Simulation summary

With r2SCAN + spin-orbit coupling, we obtain for K4ZnP2 (No. 166) (remark: The undoped crystal's own electrons and holes change the coefficient by 10 μV/K or more up to 10¹⁸ per cm³ at 900 K, and the second set's often at heavier doping and lower temperature too. Those values hang on the gap, and on giving electrons and holes the same relaxation time. r2SCAN usually makes a gap too narrow. HSE06 gives these bands a gap of 1.69 eV) an equilibrium electron-hole pair density of the undoped crystal at 900 K of 3.8e+16 cm^-3.
With r2SCAN+rVV10, we obtain for K2MoS4 (No. 62) a K RMS displacement per axis at 298 K of 0.175 Å, a Mo RMS displacement per axis at 298 K of 0.123 Å and a S RMS displacement per axis at 298 K of 0.173 Å.